Simulation summary

strontium metatantalate (SrTa2O6) (space group C2/m), +1% biaxial strain in the (100) plane by HSE06 -> mean electron effective mass 1.10 electron masses
barium strontium indium arsenide Ba2SrIn2As4 (space group C2/m), +1.6% biaxial strain in the (001) plane by HSE06 -> volume 30.9 Å³ per atom
vanadium manganese antimonide V3Mn3Sb2 (space group R32) by SevenNet-l3i5 (machine-learned potential) (remark: without LO-TO splitting) -> highest zone-center phonon frequency 254 cm⁻¹
vacancy-ordered double perovskite cesium hexabromoplatinate by PBEsol+U -> volume 33.2 Å³ per atom
Cu4SiGeTe6 (space group Cm) by HSE12s -> volume 26.9 Å³ per atom
CdGeCl6 (space group R-3) by optB88-vdW -> elastic constant C13 25.66 GPa, elastic constant C33 66.83 GPa, elastic constant C44 17.08 GPa, Poisson's ratio (Hill average) 0.307, longitudinal speed of sound in a polycrystal 4.061 km/s, transverse speed of sound in a polycrystal 2.144 km/s
PtSi2O4 (space group P21/c), -3% uniaxial strain along [100] by HSE06 -> calculated band gap 2.09 eV
CuNbN2 (space group R-3m) by HSE06 (remark: doubtful) -> formation energy -0.50 eV per atom
barium iron lead oxide Ba2FePbO6 (space group Fm-3m), at 3 GPa by PBEsol (remark: not the ground state) -> volume 13.5 Å³ per atom
beta-LiAg (space group Pm-3m) by AM05 -> density of states within about 0.2 eV of the Fermi level 0.300 states/eV per atom, mean Fermi velocity 10.07 10⁵ m/s
C2H8N2 (space group P21/c) by HSE06+D3 -> mean electron effective mass 0.65 electron masses
PtSn2S3Se3 (space group P3m1) by MACE-MPA-0+D3(BJ) (machine-learned potential) -> elastic constant C44 10.53 GPa, Poisson's ratio (Hill average) 0.281